formula & symmetry & case & theory & remark & result & experiment \\
\hline
trigonal ordered PbSe₀.₅Te₀.₅ & P3m1 & under 0.5 GPa & PET-MAD-S 1.6 (machine-learned potential) & without LO-TO splitting & top optical phonon 144 cm-1 & - \\
tetragonal AgCaSbO₄ & I4̄ & - & HSE06 & doubtful: it relaxed to a cell whose proportions differ from the given one's by over 8% & mean electron mass 0.50 m_e & - \\
tetragonal Ir₂Si & I4/mmm & lattice fixed to that of Pt₂Si & PBEsol & without LO-TO splitting & top optical phonon 358 cm-1 & - \\
tetragonal PbS₂ & I4/mcm & under uniaxial strain of +2.4% in the [100] direction & PET-OMAD-S (machine-learned potential) & - & volume 23 Å³/atom & - \\
layered perovskite Sr₂TiO₄ & - & (110) plane strained biaxially by +1.5% & SCAN+rVV10 & - & energy relative to the unstrained cell 4.875 meV/atom; mean in-plane stress, positive in tension 4.115 GPa & - \\
rhombohedral Ir₃Sn₂Pb & R32 & - & r2SCAN & - & lattice constant a 6.989 Å; lattice constant c 16.98 Å; density 14.17 g/cm³; mean distance to the nearest neighbour 2.694 Å & - \\
Y2RuNiZn & Imm2 & +1% biaxial strain in the (001) plane & PBEsol & - & density of states within about 0.2 eV of the Fermi level 0.692 states/eV per atom; energy relative to the unstrained cell 1.953 meV/atom; mean in-plane stress, positive in tension 1.534 GPa & - \\
Sc3Zn2Ga & P-3m1 & - & HSEsol+SOC & - & lowest optical phonon at the zone centre (negative if imaginary) 108.0 cm⁻¹ & - \\
monoclinic ordered Hf₀.₅Ti₀.₅Te₂ & P2/m & under 1.5 GPa & rVV10 & - & lowest optical phonon at the zone centre (negative if imaginary) 69.79 cm⁻¹ & - \\
chalcopyrite CuBS₂ & - & under uniaxial strain of +4.5% in the [001] direction & PBEsol & without LO-TO splitting & top optical phonon 634 cm-1 & - \\
orthorhombic In₄GaPAs₄ & Imm2 & under uniaxial strain of -1.6% in the [010] direction & PET-OMat-S (machine-learned potential) & - & lowest optical phonon at the zone centre (negative if imaginary) 43.69 cm⁻¹ & - \\
RhPtIrAl3 & P4mm & - & LDA & - & energy of formation -1.0 eV/atom & - \\
tetragonal LaY₂Sn & P4mm & - & LDA & - & volume 28 Å³/atom & - \\
trigonal ordered InP₀.₇₅As₀.₂₅ & P3m1 & under uniaxial strain of +0.8% in the [0001] direction & PBEsol & - & volume 26 Å³/atom & - \\
AsFCl2 & Cm & at 6 GPa & r2SCAN+D3(BJ) & without LO-TO splitting & top optical phonon 537 cm-1 & - \\
cubic Sc₂Rh₆B & Fm3̄m & - & r2SCAN & - & volume 14 Å³/atom & - \\
tetragonal BeO & I4/m & (001) plane strained biaxially by +3% & r2SCAN50 & - & calculated band gap 11.2 eV & unstrained BeO (P63mc): band gap 10.6 eV \\
w-BN & - & - & r2SCAN & - & bulk modulus 392 GPa & bulk modulus 410 GPa (wurtzite) \\
hexagonal Ta₄GeC₂P & P6̄m2 & - & PBEsol & - & calculated band gap 0.0 eV & - \\
tetragonal K₄H₃F & I4/mmm & under 1.5 GPa & r2SCAN & - & volume 20 Å³/atom & - \\
rhombohedral CaLa₂TiO₆ & R3 & - & PBEsol+U & - & calculated band gap 3.8 eV & - \\
cubic LiNi₇ & Fm3̄m & lattice fixed to that of PtNi₇ & PBEsol+DMFT & - & largest lasting moment of a d shell in the paramagnet 0.355 μB; largest instantaneous moment of a d shell 1.036 μB; mass enhancement of the quasiparticles 2.512 & - \\
NiRh2 & I4/mmm & - & PBEsol & - & elastic constant C13 213.7 GPa; elastic constant C33 363.2 GPa; elastic constant C44 183.5 GPa; Drude plasma energy (mean over directions) 7.594 eV; Drude plasma energy (in the basal plane) 7.557 eV; Drude plasma energy (along c) 7.667 eV & - \\
Au2SnSb & R-3m & +1.5% biaxial strain in the (11-20) plane, other dimensions held & rMS-RPBEl & - & density of states within about 0.2 eV of the Fermi level 0.467 states/eV per atom; mean Fermi velocity 9.921 10⁵ m/s & - \\
HfZrInGa & P4mm & - & TPSS & - & density of states within about 0.2 eV of the Fermi level 0.680 states/eV per atom; mean Fermi velocity 4.174 10⁵ m/s & - \\
rhombohedral Ag₂SnCl₆ & R3̄ & - & PBEsol & - & lowest optical phonon at the zone centre (negative if imaginary) 12.47 cm⁻¹; mean electronic relative permittivity 3.559; long-wavelength refractive index (mean over directions) 1.887 & - \\
tetragonal AgCuHgPbTe₄ & I4̄ & - & PBEsol & - & volume 32 Å³/atom & - \\
monoclinic LuNbSe₄ & C2/c & - & PBEsol & - & elastic Debye temperature 238.3 K & - \\
tetragonal CoRh₂Pt & I4̄m2 & - & PBEsol+SOC & - & density of states within about 0.2 eV of the Fermi level 1.438 states/eV per atom; largest spin moment on one atom 1.811 μB; largest orbital moment on one atom, in size 0.100 μB & - \\
trigonal Mg₅ZnO₆ & P3̄m1 & - & HSE06 & - & calculated smallest direct gap 5.375 eV & - \\
MoPt2-type VPt₂ & Immm & (010) plane strained biaxially by -1.5% & HSEsol & - & calculated band gap 0.0 eV & - \\
orthorhombic Mn₂FeNi & Pmm2 & under 4 GPa & r2SCAN & - & volume 10 Å³/atom & - \\